First-principles data

[r²SCAN] hexagonal CaPd6Sn4 (P-6m2): EFG tensor eigenvalue V_zz for Ca = -1.00 ×10²¹ V/m², Ca-site field-gradient asymmetry parameter = 0.00, magnitude of the Ca quadrupole coupling constant = 0.991 MHz, max. NQR freq. (Ca) = 0.212 MHz
[r2SCAN+rVV10] tetragonal La5RuTe4 (I4/m): N(E_F) with SOC = 0.85 per eV per atom
[r²SCAN] rhombohedral Ba2PdZn6Ga (R-3m): plasma frequency = 2.90 eV, square root of the mean-square Fermi velocity = 4.05 ×10⁵ m/s, interconnect figure of merit ρλ = 24.9 ×10⁻¹⁶ Ω m²
[r²SCAN] orthorhombic BaAg2Zn3 (Cmcm): DOS at the Fermi level = 0.46 per eV per atom